First-principles data

amorphous indium tungsten oxide with In:W = 5:1; r2SCAN (remark: a learned potential made the glass; not checked against measurements; sensitive to soft modes); ionic part of the static dielectric constant 11.2
hexafluoroacetylacetone (enol) adsorbed on Si(100)-(2×1), with one Cl on each dimer atom, coverage 0.85 × 10¹⁴ cm⁻², molecular state; RPBE-D3//r2SCAN+rVV10 (remark: not checked against measurements); adsorption energy (negative if bound) -0.29 eV